Calculated properties

- Cd2 Hg1 Se1 Te2 (space group #44): HISS+SOC calculated smallest direct gap 0.885 eV